DFT results

Q: What does PET-MAD-S 1.6+D3(BJ) (machine-learned potential) give for K2SeI4 [I4/mmm] (+3.38% shear strain between [001] and [110])?
A: The elastic strain energy is 0.730 meV/atom and the tangential stress is 0.179 GPa.

Task: estimate the GGA-PBEsol result for Al$_4$PAs$_3$ [Pmm2, #25] (-3% axial strain in the [001] direction).
Answer: elastic strain energy 4.463 meV/atom and axial stress under uniaxial loading (tensile positive) -2.031 GPa

Q: What does GGA-PBEsol give for SnNb2O6 [C2/c] (-4.5% biaxial strain in the (001) plane)?
A: The elastic strain energy is 37.59 meV/atom and the ⟨σ$_∥$⟩ (tension positive) is -10.85 GPa.

Task: estimate the GGA-PBEsol result for KNO3 [R3m] (+1% biaxial strain in the (10-10) plane).
Answer: elastic strain energy -0.008 meV/atom and ⟨σ$_∥$⟩ (tension positive) 0.252 GPa

Task: estimate the PET-MAD-S 1.6 (machine-learned potential) result for magnesium cyanamide (MgCN$_2$) [R$\bar{3}$m, #166] (+2% axial strain in the [0001] direction).
Answer: elastic strain energy 4.393 meV/atom and axial stress under uniaxial loading (tensile positive) 6.596 GPa

Task: estimate the GGA-PBEsol result for Sc$_3$In$_3$GaN$_7$ [R3m, #160] (+1% equibiaxial strain in (0001), other strain components zero).
Answer: elastic strain energy 3.494 meV/atom and ⟨σ$_∥$⟩ (tension positive) 4.760 GPa

Task: estimate the PET-OMAD-S (machine-learned potential) result for LaRh2Si2N [I4/mmm] (+4.5% biaxial strain in the (100) plane).
Answer: elastic strain energy 46.28 meV/atom and ⟨σ$_∥$⟩ (tension positive) 10.34 GPa

Task: estimate the CHGNet 0.3.0 (machine-learned potential) result for Mn2CoGe [F-43m] (+1.5% uniaxial strain along [001], other dimensions held).
Answer: elastic strain energy 1.378 meV/atom and axial stress under uniaxial loading (tensile positive) 2.571 GPa

Task: estimate the PET-OMat-S (machine-learned potential) result for trichromium silicide (Cr$_3$Si) [Pm$\bar{3}$n, #223] (under biaxial strain of -1.2% in the (110) plane).
Answer: elastic strain energy 5.091 meV/atom and ⟨σ$_∥$⟩ (tension positive) -6.068 GPa

Task: estimate the r2SCAN+rVV10 result for Ge3O4 [P21/c] (+0.75% uniaxial strain along [001]).
Answer: elastic strain energy 0.300 meV/atom and axial stress under uniaxial loading (tensile positive) 1.064 GPa

Task: estimate the SevenNet-l3i5 (machine-learned potential) result for GaAlB$_2$N$_4$ [Cm, #8] (-2.4% equibiaxial strain in (100), other strain components zero).
Answer: elastic strain energy 19.83 meV/atom and ⟨σ$_∥$⟩ (tension positive) -16.54 GPa

Task: estimate the PET-MAD-S 1.6 (machine-learned potential) result for Li$_4$HF$_3$ [Pm$\bar{3}$m, #221] (applied [110]–[001] shear of +0.75%).
Answer: elastic strain energy 0.076 meV/atom and tangential stress 0.429 GPa

Task: estimate the GGA-PBEsol result for stannite Cu2ZnSiTe4 [I-42m] (+1.2% biaxial strain in the (100) plane).
Answer: elastic strain energy 1.704 meV/atom and ⟨σ$_∥$⟩ (tension positive) 0.866 GPa

Q: What does r²SCAN give for Sr$_3$PbO$_4$ [Amm2, #38] (+4.5% equibiaxial strain in (100), other strain components zero)?
A: The elastic strain energy is 36.16 meV/atom and the ⟨σ$_∥$⟩ (tension positive) is 6.295 GPa.

Q: What does r2SCAN+rVV10 give for niobium arsenide (NbAs) [I4$_1$md, #109] (under biaxial strain of +2% in the (110) plane)?
A: The elastic strain energy is 16.42 meV/atom and the ⟨σ$_∥$⟩ (tension positive) is 7.185 GPa.

Task: estimate the r²SCAN result for InAlPAs [Pmm2, #25] (under biaxial strain of +1% in the (001) plane).
Answer: elastic strain energy 1.564 meV/atom and ⟨σ$_∥$⟩ (tension positive) 1.037 GPa

Task: estimate the BEEF-vdW result for Ba2SrH3O3Br3 [R3] (+2% uniaxial strain along [11-20], other dimensions held).
Answer: elastic strain energy 1.231 meV/atom and axial stress under uniaxial loading (tensile positive) 1.037 GPa

Q: What does r2SCAN+D3(BJ)-ATM give for Cd3HgS2Se2 [R3m] (+2.25% shear strain between [0001] and [11-20])?
A: The elastic strain energy is 0.551 meV/atom and the tangential stress is 0.292 GPa.

Task: estimate the LDA result for SnCdTe$_2$ [P3m1, #156] (under biaxial strain of -1.5% in the (0001) plane).
Answer: elastic strain energy 2.745 meV/atom and ⟨σ$_∥$⟩ (tension positive) -0.812 GPa

Q: What does GGA-PBEsol give for CaZrPbO$_5$ [P$\bar{1}$, #2] (-1.2% axial strain in the [100] direction)?
A: The elastic strain energy is 0.855 meV/atom and the axial stress under uniaxial loading (tensile positive) is -1.609 GPa.

Q: What does GGA-PBEsol give for naquite (iron monosilicide) (under biaxial strain of +1% in the (001) plane)?
A: The elastic strain energy is 2.938 meV/atom and the ⟨σ$_∥$⟩ (tension positive) is 4.438 GPa.

Task: estimate the r²SCAN result for Cs$_2$KRbCa$_4$Sb$_4$ [I4mm, #107] (uniaxial [100] strain of -1.5%, laterally clamped).
Answer: elastic strain energy 1.162 meV/atom and axial stress under uniaxial loading (tensile positive) -0.599 GPa

Task: estimate the r²SCAN result for HfZr$_2$TiO$_8$ [P$\bar{4}$2m, #111] (under biaxial strain of -0.5% in the (100) plane).
Answer: elastic strain energy 0.753 meV/atom and ⟨σ$_∥$⟩ (tension positive) -2.244 GPa

Task: estimate the N12 result for Pb3Sn3S4Se2 [P3m1] (+2% uniaxial strain along [0001]).
Answer: elastic strain energy 0.684 meV/atom and axial stress under uniaxial loading (tensile positive) 0.548 GPa